Simulation summary

Formula & Symmetry & Theory & Bulk modulus [GPa] \\
\hline
NiMn2N2 & I4/mmm & DFT-r2SCAN & 178 \\
tetragonal GeMgO$_6$Te & #102 & DFT-r2SCAN & 198 \\
tetragonal Cd$_4$MnSe$_4$Te & #82 & r2SCAN+rVV10 & 52 \\
monoclinic CaSi$_{24}$Ta$_{11}$ & #5 & DFT-r2SCAN & 180 \\
tetragonal ordered Cd$_{0.5}$Zn$_{0.5}$Te & #115 & DFT-r2SCAN & 45 \\
Mg$_2$Sr Laves phase & - & DFT-PBEsol & 27 \\
monoclinic Ag$_3$Bi$_8$S$_{13}$ & #12 & r2SCAN+rVV10 & 55 \\
cubic Ru$_2$WZn & #225 & DFT-r2SCAN & 282 \\
orthorhombic GeScSi & #63 & DFT-r2SCAN & 90 \\
rhombohedral NZr$_3$ & #167 & DFT-r2SCAN & 140 \\
rhombohedral Fe$_7$Nb$_2$Ta$_4$ & #166 & DFT-r2SCAN & 187 \\
tetragonal InZn$_2$Zr & #123 & DFT-r2SCAN & 102 \\